Simulation summary

With SevenNet-0 (machine-learned potential), we obtain for Ag2SiSe3 in P21/c a bulk modulus of 26 GPa.
With r²SCAN, we obtain for RuCo₂Ag in P3m1 (at 9 GPa) a net moment of 0.8 μB/atom.
With BLYP, we obtain for Sr9P5N in Cm (remark: doubtful: it includes the strain energy of another functional's geometry) an energy of mixing from Sr3N2 and Sr3P2 in the C2/m structure of 42.92 meV/atom.
With r²SCAN, we obtain for BaRhCoP₂ in I4̄m2 an energy of formation of -0.9 eV/atom.
With PET-OMAD-S (machine-learned potential), we obtain for ordered In₀.₅Ga₀.₂₅Al₀.₂₅P in P4̄m2 a volume of 23 Å³/atom.
With PBEsol, we obtain for BeZn4Te5 in I-4m2 a lowest optical phonon at the zone centre (negative if imaginary) of 43.37 cm⁻¹, a mean electronic relative permittivity of 8.711, a mean lattice thermal conductivity at 300 K of 14.12 W/(m K), a lattice thermal conductivity across the c axis at 300 K of 15.90 W/(m K), a mean lattice thermal conductivity at 300 K with a single isotope of each element of 14.67 W/(m K) and a long-wavelength refractive index (mean over directions) of 2.951.
Calculations on SrNiSO₆ in P312 with r²SCAN yield a density of 4.430 g/cm³, a mean distance to the nearest neighbour of 1.775 Å, a lattice constant a of 4.698 Å, a lattice constant c of 5.381 Å and a mean distance from the S site to its 6 nearest neighbours of 1.662 Å.
With r²SCAN, we obtain for Ba in Im-3m (-3% biaxial strain in the (001) plane) a density of 3.600 g/cm³, a mean distance to the nearest neighbour of 4.353 Å, a shortest distance from Ba to its first shell of neighbours of 4.353 Å, a longest distance from Ba to its first shell of neighbours of 4.353 Å and a strain normal to the (001) plane of 3.351 %. As measured, unstrained Ba (Im-3m) has a density of 3.59 g/cm³.
With r²SCAN, we obtain for TaCuGe in P6₃/mmc a lowest optical phonon at the zone centre (negative if imaginary) of 64.49 cm⁻¹.
Calculations on InAl₃P₃Bi in P3m1 with HSE06 (remark: without LO-TO splitting) yield a top optical phonon of 451 cm-1.
Calculations on Ta2Al in P63/mmc with PBEsol yield a volume of 17 Å³/atom.
Calculations on W₃VSe₄Te₄ in Pmm2 with r²SCAN+rVV10 yield a lowest optical phonon at the zone centre (negative if imaginary) of 20.83 cm⁻¹.
Calculations on Cd5Se3Te2 in Imm2 (-1.6% biaxial strain in the (010) plane) with bond-order (force field) yield a volume of 29 Å³/atom.
Calculations on RbKZnO₂ in I4mm with AK13 yield a mean electronic relative permittivity of 2.514, a long-wavelength refractive index (mean over directions) of 1.586 and a birefringence (extraordinary less ordinary index) of 0.114.
With PBEsol, we obtain for CaLa₂Zn in P4/mmm (+1.6% biaxial strain in the (100) plane) a volume of 32 Å³/atom.
With MACE-MPA-0 (machine-learned potential), we obtain for Ag2TiSe3 in Imm2 an energy of formation of -0.5 eV/atom.
With PET-MAD-S 1.6 (machine-learned potential), we obtain for ordered AlNb₂Mo₀.₅W₂.₅ in Cm a bulk modulus of 191 GPa.
Calculations on PdCu2Al in P4/mmm with LDA yield an energy of formation of -0.4 eV/atom.
With PBEsol, we obtain for ScSbO₄ in I4₁/a a lowest optical phonon at the zone centre (negative if imaginary) of -103.6 cm⁻¹, a mean electronic relative permittivity of 5.281, a long-wavelength refractive index (mean over directions) of 2.298 and a birefringence (extraordinary less ordinary index) of -0.088.
Calculations on layered LiMoO2 in R-3m (at 6 GPa) with WC yield a density of states within about 0.2 eV of the Fermi level of 0.237 states/eV per atom and a mean Fermi velocity of 6.669 10⁵ m/s.
With HSE06, we obtain for LaScGa₄ in P6/mmm a calculated band gap of 0.0 eV.
With HSE06, we obtain for ordered Hg₀.₅Zn₀.₅S in Pmn2₁ a calculated band gap of 1.5 eV.
With SCAN+rVV10, we obtain for ScHfCo₄ in F4̄3m a density of states within about 0.2 eV of the Fermi level of 1.037 states/eV per atom.
With PET-OMAD-S (machine-learned potential), we obtain for Zr₅VC₂N₄ in P6̄m2 (remark: without LO-TO splitting) a top optical phonon of 685 cm-1.